KDP-type H6AsNO4, W dopant on an As site, 1 in 4 by PBEsol (remark: doubtful: it relaxed to a cell whose proportions differ from the given one's by over 8%) -> net spin moment of the cell 1 μB, largest spin moment on one atom 0.157 μB
cubic Zr3N4, Sn dopant on a Zr site, 1 in 12 by PET-OMAD-S+D3(BJ) (machine-learned potential) -> substitution energy 5.67 eV